Compound; Symmetry; Case; Functional; Remark; Result
LaRuSiO5; P2_1/c, No. 14; spin-unpolarized; r2SCAN; -; E_f -2.55 eV atom⁻¹
Mn2O(AsO4); C2/c, No. 15; -; r2SCAN; -; net spin moment 0.00 μB per atom
Sc2Ge3N6; P2_1/m, No. 11; spin-unpolarized; r2SCAN; -; "density 4.85 g/cm^3; atomisation energy per atom 5.23 eV atom⁻¹"
La2Ni; C2/m, No. 12; -; r2SCAN; -; E_f -0.19 eV atom⁻¹
LuCr2Mo5O12; R3; -; r2SCAN+U; -; formation energy with respect to competing phases 44 meV/atom
FeCo4Ir; P-6m2, No. 187; -; r2SCAN; the magnetic order is undecided; "highest magnetic moment on any atom 2.94 Bohr magnetons; spontaneous magnetization 0.00 T; magnitude of the spin polarisation P at the Fermi energy 0.00 %; lowest energy among non-FM spin configurations, referenced to FM -2 meV per magnetic atom"
GeF4 (germanium tetrafluoride); I-43m, No. 217; -; r2SCAN; -; E_f -2.53 eV atom⁻¹
wurtzite-derived BeCN2; -; -; AFQMC on cohesion (with the RPA's size correction); -; "cohesive energy from auxiliary-field quantum Monte Carlo 5.69 eV atom⁻¹; ratio of the correlation contribution to the total cohesive energy 38 %"